Calculated properties

compound & symmetry & system & method & remark & result \\
\hline
amorphous HfO2 with 6.7×10¹⁴ OH/cm² & - & reaction [C2H5S]* + HfCl4 → Cl* + [C2H5S]HfCl3 at a full inhibitor layer of ethanethiol (bound by EtSH + OH* → C2H5S* + H2O; 3.3 per nm²), less one molecule per cell,, supercell area 1.19 nm², p_gas = 10 Pa & transition-state theory on optB88-vdW//r²SCAN+rVV10 & not checked against measurements; from a constrained structure, not a true saddle; one patch of a glass that a learned potential made; the true top may be higher; with estimated vibrations & activation energy for reaction out of the adsorbed state from the Arrhenius equation at 250 °C 1.06 eV; decadic logarithm of the rate coefficient in s⁻¹ for reaction out of the adsorbed state at 250 °C 2.9; base-10 logarithm of the reactive sticking coefficient, 250 °C -0.2 \\
gaseous ZrCl3(SMe2) & - & name: trichloro(dimethyl sulfide)zirconium & ωB97M-V//ωB97X-D3(BJ) & not checked against measurements & adiabatic ionization potential 6.18 eV \\
GaN (wurtzite), Lu content 33.3% of cation sites & - & (0001) film, in-plane biaxial strain -1%, a single quasi-random Ga32Lu16N48 configuration & r2SCAN meta-GGA & the same calculation in r2SCAN+rVV10 missed its lab check & high-frequency dielectric constant perpendicular to the c axis 5.76; optical dielectric constant along the c-axis 5.91 \\
Mg adatom on a free-standing graphene sheet with a C monovacancy edged by 3 N dopants, one on each rim site & - & as adsorbed, periodic sheet model with 71 atoms & r²SCAN+rVV10 & - & φ on the metal-atom side 3.64 eV \\
pair of neutral Br and Rh atoms in vacuum & - & lowest electronic state found, classical scattering, repulsive part of the potential, vs. center-of-mass energy & scalar-relativistic CCSD(T) & not checked against measurements & diffusion cross-section Q⁽¹⁾ at E = 100 eV 4.50 Å²; diffusion cross-section Q⁽¹⁾ at E = 300 eV 2.95 Å²; diffusion cross-section Q⁽¹⁾ at E = 1000 eV 1.63 Å²; diffusion cross-section Q⁽¹⁾ at E = 3000 eV 0.851 Å² \\
single Cu adatom on the W_0.75In_0.25 top layer of W(110) & - & - & r²SCAN+rVV10 & this method missed its lab check on metal adatoms; the added element's arrangement is assumed & adatom adsorption energy, E_ads = E(slab+atom) − E(slab) − E(atom) -3.798 eV \\
a-In-Zn-O (cation ratio In:Zn = 1:3) & - & Zn atom (neighbours O at 1.83, 1.84 and 2.00 Å; nearest metal Zn at 2.94 Å; 2.37 Å from the defect) at an O vacancy (charge +2; the missing O was bonded to 4 Zn; nearest metals Zn at 2.4 Å, Zn at 2.5 Å, Zn at 2.6 Å, Zn at 2.6 Å and Zn at 3.3 Å) & r2SCAN meta-GGA & such values missed their lab check; a learned potential made the glass; includes a lasting rearrangement of the glass & electric quadrupole interaction constant C_Q(⁶⁷Zn) 52.8 MHz; η (EFG) 0.67 \\
h-boron nitride & - & carbon on the boron site, at the measured lattice, charge 0, spin 1/2, about C3v symmetry, nucleus: B with 3 N at 1.44 to 1.45 Å, 2.49 Å from the atom with the most spin, mean of 6 alike & PBEsol on HSE06 geometries & - & a_iso(¹¹B) 1.23 MHz; A_dip(¹¹B) (A∥ = A_iso + 2A_dip) 2.05 MHz; ¹¹B quadrupolar coupling constant CQ 3.16 MHz; net unpaired spin inside the atomic Voronoi polyhedron 0.035 electrons \\
pair of neutral Sb and Bi atoms in vacuum & - & pair energy minus the sum of the isolated-atom energies, lowest state found & scalar-relativistic r²SCAN & not checked against measurements & interaction potential at an internuclear distance of 0.4 Å 9091.6 eV; interaction potential at an internuclear distance of 0.45 Å 6399.0 eV; interaction potential at an internuclear distance of 0.5 Å 4663.7 eV; interaction potential at an internuclear distance of 0.6 Å 2635.4 eV; interaction potential at an internuclear distance of 0.7 Å 1538.7 eV; interaction potential at an internuclear distance of 0.8 Å 938.7 eV \\
InGaZnO4 (IGZO) & P2/m & manganese on the gallium site, Ga and Zn ordered in rows, charge +1, spin 3/2, about Cs symmetry, nucleus: In with 6 O at 2.15 to 2.33 Å, 3.65 Å from the atom with the most spin & PBEsol on HSE06 geometries & the isotropic part lacks core polarization & Fermi contact hyperfine parameter a of ¹¹⁵In 11.9 MHz; ¹¹⁵In dipolar hyperfine coupling T (A∥ = A_iso + 2T) 1.22 MHz \\
amorphous InGaZnO_x (In/Ga/Zn molar ratio 5/1/6) & - & O atom (bonded to 2 In and 2 Zn; 3.17 Å from the defect) at an O vacancy holding one H (charge +1; as H on metal; the missing O was bonded to 2 In and 2 Zn; nearest metals Zn at 2.2 Å, In at 2.2 Å, Zn at 2.6 Å, Zn at 2.6 Å and In at 2.7 Å) & LAK on r²SCAN geometries & such values missed their lab check; a learned potential made the glass & ¹⁷O quadrupole coupling constant (C_Q) 3.03 MHz \\
NiSi (nickel monosilicide) & Pnma & silver on the silicon site & optB86b-vdW on r²SCAN geometries & not checked against measurements & dissolution energy of Ag with elemental bulk Ag and Si as reference states 1.68 eV \\
gaseous BMe2(NHtBu) & - & - & PBE0-D3(BJ) & - & d(B-C), centre to ligand 1.580 angstrom; d(B-N), centre to ligand 1.401 angstrom; partial charge on the central B from IAO population analysis 0.33 e; QTAIM atomic charge q(B) at the central atom 2.06 e \\
gas-phase silyl group transfer between RhCl3 and SiH4 producing Rh(SiH3)Cl2 and HCl & - & - & r²SCAN-D4//ωB97X-D3(BJ) & not checked against measurements; a ground state's spin is unsure & ΔH_rxn at 298 K -88.6 kJ mol⁻¹ \\
LaF3(s) & P-3c1 & etch reaction LaF3(s) + HCOOH(g) → LaF2(HCOO)(g) + HF(g) & ωB97M-V//r²SCAN+rVV10 & only r2SCAN+rVV10 has a lab check's verdict & net reaction energy per atom removed 4.50 eV \\
amorphous InGaZnO_x (In/Ga/Zn molar ratio 1/3/2) & - & In atom (bonded to 5 O; 3.40 Å from the defect) at an O vacancy holding two H (charge 0; as two H on metals; the missing O was bonded to 2 In, 1 Ga and 1 Zn; nearest metals In at 1.6 Å, Ga at 1.8 Å, Zn at 2.7 Å, In at 3.3 Å and Ga at 3.8 Å) & HSE06 on r²SCAN geometries & such values missed their lab check, which had only other elements; a learned potential made the glass; the structure isn't a minimum in HSE06; includes a lasting rearrangement of the glass & ¹¹⁵In NMR quadrupolar coupling parameter C_Q -225 MHz \\